We ran r2SCAN+SOC on the (11-20) face of rhombohedral CuBa in R-3m (6.6 Å thin film) (remark: doubtful: it includes the strain energy of another functional's geometry) and found that its specific surface energy is 0.52 J/m^2. When Ge substituting for In in Ba2In2O5 in P4/mmm (25% Ge) is calculated with r2SCAN meta-GGA, the lattice constant a is 4.178 Å, the unit-cell parameter c is 8.158 Å, the average distance from the dopant site to its 5 nearest neighbors is 1.883 Å and the volumetric strain based on volume per atom is -3.877 %. When Si substituting for Ge in rhombohedral ZnMg3Ge2O8 in R-3m (1 out of 4) is calculated with r2SCAN meta-GGA, the lattice constant a is 5.833 Å, the unit-cell parameter c is 14.15 Å, the average distance from the dopant site to its 4 nearest neighbors is 1.672 Å and the volumetric strain based on volume per atom is -1.672 %. When tetragonal Sr2Ba2SiGe in P-4m2 is calculated with GGA-PBEsol (remark: doubtful: the gap is so narrow that the bands may be crossed or inverted), the calculated band-gap energy is 0.03 eV. When B substituting for C (next to 3 Si and 1 Ti) in trigonal Ti2NbSiC4 in P3m1 (1 out of 16) is calculated with r2SCAN meta-GGA, the near-Fermi-level density of states (DOS, window half-width ≈ 0.4 eV) is 0.308 states/eV per atom. We ran PET-MAD-S 1.6 (machine-learned potential) on tetragonal Ra2TeF2 in I4/mmm and found that its heat of formation is -3.19 eV atom⁻¹. When the (110) face of monoclinic K5H3F2 in C2/m (14.6 Å thin film) is calculated with r2SCAN meta-GGA, the specific surface energy is 0.46 J/m^2. When the (100) face of dittmarite-type KH2NiPO5 (11.0 Å thin film) is calculated with HISS, the calculated band-gap energy is 5.59 eV. When the (100) face of tetragonal CuNi2Hf in I4/mmm (7.5 Å thin film) is calculated with GGA-PBEsol, the specific surface energy is 2.39 J/m^2. We ran PET-OMAD-S+D3(BJ) (machine-learned potential) on monoclinic Bi4Te4SeS in P2/m and found that its heat of formation is -0.32 eV atom⁻¹. We ran r2SCAN meta-GGA on rhombohedral Ni3Rh2 in R-3m (remark: doubtful) and found that its arithmetic mean of the Voigt and Reuss shear moduli is 119.1 GPa, its VRH Young's modulus is 304.9 GPa, its single-crystal elastic constant C11 is 420.0 GPa, its single-crystal elastic constant C12 is 149.3 GPa, its single-crystal elastic constant C13 is 127.5 GPa and its single-crystal elastic constant C33 is 430.6 GPa. We ran DD-PBE0 on Co substituting for In in ZB InP (1 out of 16) and found that its calculated energy of the lowest unoccupied state relative to the highest occupied state is 0.000 eV and its largest local magnetic moment (spin contribution) is 1.955 μ_B. When Nb substituting for Mo (6-fold site) in Mo3C2Si in P63/mmc (1 in 24) is calculated with r2SCAN meta-GGA (remark: doubtful: the cells may differ in a second way, such as a distortion that only some of them made, so their differences needn't come from the stated change), the near-Fermi-level density of states (DOS, window half-width ≈ 0.4 eV) is 0.616 states/eV per atom. We ran HSE06+D3(BJ) on Ti substituting for Bi in Bi2Ge3O9 in P63/m (1 in 4) (remark: doubtful) and found that its calculated width of the largest electronic gap close to E_F is 2.863 eV. We ran GGA-PBEsol on Cl substituting for Te in monoclinic CdCu2SiS2Te2 in C2 (1 out of 8) (remark: doubtful) and found that its energy of substitution is 0.31 eV. We ran GGA-PBEsol on Sn substituting for Sb in BaCuSbSe3 in P-1 (1 in 6) and found that its energy of substitution is -0.24 eV. When As substituting for N (site 4 of 4) in rhombohedral AlGa3N4 in R3m (1 out of 16) is calculated with r2SCAN meta-GGA, the lattice constant a is 3.217 Å, the unit-cell parameter c is 31.45 Å, the average distance from the dopant site to its 4 nearest neighbors is 2.222 Å and the volumetric strain based on volume per atom is 5.465 %. When the (110) face of tetragonal Cu5Rh in P4/mmm (5.5 Å thin film) is calculated with r2SCAN meta-GGA, the calculated band-gap energy is 0.00 eV. We ran GGA-PBEsol on the (010) face of monoclinic BaC2 in C2/c (4.7 Å thin film) and found that its specific surface energy is 0.60 J/m^2. When Se substituting for O (5-fold site) in 6H-Ta2SrBa3O9 (1 out of 18) is calculated with r2SCAN0, the calculated width of the largest electronic gap close to E_F is 4.423 eV and the calculated energy of the lowest unoccupied state relative to the highest occupied state is 4.423 eV. We ran HSE06 hybrid DFT on Sb substituting for Se in a sheet of MoWS3Se (1 out of 6) (remark: doubtful: the cell isn't fully relaxed) and found that its energy of substitution is 2.39 eV. When the (100) surface of CaIr2In7 in I4/mmm (9.1 Å film) is calculated with optB88-vdW, the WF is 4.24 eV. When the (0001) face of hexagonal Co in P6/mmm (11.2 Å thin film) is calculated with GGA-PBEsol, the near-Fermi-level density of states (DOS, window half-width ≈ 0.2 eV) is 1.091 states/eV per atom, the spin polarization near the Fermi level is -70.01 %, the largest local magnetic moment (spin contribution) is 1.716 μ_B and the orbital part of the moment on the most strongly magnetic element is 0.062 μ_B. We ran r2SCAN+D3(BJ) on a neutral missing H atom in rhombohedral LaHCl2 in R3m (supercell size: 28 atoms) and found that its mean radial shift ⟨Δr⟩ of the defect's first neighbours (negative if inward) is 0.017 Å and its largest displacement of a host atom is 0.041 Å. We ran r2SCAN meta-GGA on monoclinic Ga3InAs2Sb2 in Cm and found that its lattice constant a is 14.09 Å, its lattice parameter b is 4.258 Å, its unit-cell parameter c is 7.358 Å and its conventional unit-cell parameter β is 99.91 degrees. We ran r2SCAN meta-GGA on Si substituting for As in tetragonal AlAs in P42/mnm (1 out of 16) and found that its lattice constant a is 6.877 Å, its unit-cell parameter c is 4.053 Å, its average distance from the dopant site to its 4 nearest neighbors is 2.436 Å and its volumetric strain based on volume per atom is 0.055 %. We ran r2SCAN meta-GGA on ThFe2Ge2 in I4/mmm and found that its lattice constant a is 4.114 Å and its unit-cell parameter c is 9.763 Å. When it is measured, a = 4.102, c = 10.166 Å (ThCr2Si2 type, powder, X-ray diffraction). We ran r2SCAN+SOC on cubic Y4PoTe3 in Pm-3m and found that its near-Fermi-level density of states (DOS, window half-width ≈ 0.4 eV) is 0.563 states/eV per atom. We ran N12 on the (100) surface of Rb2AsOF5 in I4mm (5.9 Å film) and found that its E_vac − E_VBM is 6.08 eV. When a neutral missing Te atom (site 2 of 2) in triclinic Y6Sb2AsTe3 in P-1 (supercell size: 36 atoms) is calculated with HSE06 hybrid DFT, the near-Fermi-level density of states (DOS, window half-width ≈ 0.4 eV) is 0.336 states/eV per atom. When the (010) face of orthorhombic Hg4CdSSe4 in Imm2 (8.6 Å thin film) is calculated with r2SCAN+D4, the E_vac − E_VBM is 5.63 eV. We ran DFT-LDA on Au substituting for Cu in tetragonal Ga4CuPt3Ca2 in P-4m2 (1 out of 4) and found that its near-Fermi-level density of states (DOS, window half-width ≈ 0.4 eV) is 0.468 states/eV per atom.